{"compound": "monoclinic RhKF4", "space_group": "P21/c, no. 14", "method": "r2SCAN", "formation energy from the elements [eV atom⁻¹]": -2.3}
{"compound": "tetragonal PdNiNbTa", "space_group": "P4mm, no. 99", "method": "r2SCAN", "Bader partial charge averaged over Ta sites [e]": 0.73, "Bader partial charge averaged over Nb sites [e]": 0.77, "Bader partial charge averaged over Ni sites [e]": -0.64, "Bader partial charge averaged over Pd sites [e]": -0.87}
{"compound": "Li2ZrS3", "space_group": "C2/m", "method": "r²SCAN shifted to the HSE06 gap", "theoretical absorption edge offset above Eg [eV]": 0.65, "threshold energy for direct absorption of 10 per micrometer [eV]": 3.12, "absorption coefficient at 589 nm from direct transitions [per μm]": 0.00, "ideal solar cell efficiency η (thickness L = 0.5 μm, direct absorption) [%]": 4.7}
{"compound": "hexagonal Ta3Bi2Se6", "space_group": "P63/mcm, no. 193", "method": "r²SCAN+rVV10", "electron occupation of the 4p subshell per selenium atom": 4.4, "band center ε_4p − EF of occupied Se states [eV]": -3.63}
{"compound": "tetragonal VPbO3", "space_group": "P4mm, no. 99", "method": "r²SCAN+U", "Bader partial charge averaged over Pb sites [e]": 1.41, "Bader partial charge averaged over V sites [e]": 2.13, "Bader partial charge averaged over O sites [e]": -1.18}
{"compound": "rhombohedral PtLa2Se", "space_group": "R-3m, no. 166", "method": "r²SCAN+rVV10", "intraband plasma frequency [eV]": 2.47, "rms electron group velocity at EF [×10⁵ m/s]": 4.03, "bulk resistivity × electron mean free path [×10⁻¹⁶ Ω m²]": 34.1, "ωp,min [eV]": 1.64, "maximum plasma frequency [eV]": 2.79, "product of bulk resistivity and mean free path (ρ0λ) along the optimal axis [×10⁻¹⁶ Ω m²]": 27.1}
{"compound": "orthorhombic PdCu5Y2Ba4O14", "space_group": "Pmmm, no. 47", "method": "r2SCAN", "formation energy from the elements [eV atom⁻¹]": -2.0}
{"compound": "tetragonal Al2Cu2Ni2TiZr", "space_group": "P-4m2, no. 115", "method": "r2SCAN", "imaginary part of the interband dielectric function at 0.5 eV": 14, "imaginary part of the interband dielectric function at 0.75 eV": 50, "imaginary part of the interband dielectric function at 1 eV": 43, "imaginary part of the interband dielectric function at 1.25 eV": 30, "imaginary part of the interband dielectric function at 1.5 eV": 21, "imaginary part of the interband dielectric function at 2 eV": 13}